First-principles data

hexagonal IrCu11 [#189] | SevenNet-l3i5 (machine-learned potential) | formation enthalpy 0.05 eV atom⁻¹
orthorhombic Ca2CdSb2 [#36] | SevenNet-l3i5 (machine-learned potential) | formation enthalpy -0.80 eV atom⁻¹
InPb2 [I4/mmm] | RPA@r2SCAN (remark: doubtful: it includes the strain energy of another functional's geometry) | formation enthalpy 0.02 eV atom⁻¹
tetragonal SrLi2S2 [#141] | DFT-PBEsol | formation enthalpy -1.52 eV atom⁻¹
tetragonal ordered Ta0.2Nb0.8W [#123] | hybrid DFT (HSE06) | formation enthalpy -0.05 eV atom⁻¹
monoclinic AgAuIn3 [#10] | MACE-MPA-0 (machine-learned potential) | formation enthalpy -0.09 eV atom⁻¹
orthorhombic Hf2NbFe4Ge4 [#71], moments aligned ferromagnetically | DFT (r2SCAN) | formation enthalpy -0.30 eV atom⁻¹
monoclinic Y2CuAgSe4 [#12], ordered C2/m structure with 100% unlike-atom pairs | hybrid DFT (HSE06) | formation enthalpy -1.45 eV atom⁻¹
rhombohedral Zr2Al3Ni [#166] | SevenNet-l3i5 (machine-learned potential) | formation enthalpy -0.61 eV atom⁻¹
monoclinic ordered ScSbSe1.5Te1.5 [#6] | SG4 (remark: doubtful: the cells may differ in a second way, such as a distortion that only some of them made, so their differences needn't come from the stated change) | formation enthalpy -0.43 eV atom⁻¹
orthorhombic Ti4ReCo [#65] | DFT-PBEsol | formation enthalpy -0.28 eV atom⁻¹
trigonal Al5InP2As4 [#156] | revTPSS | formation enthalpy -0.42 eV atom⁻¹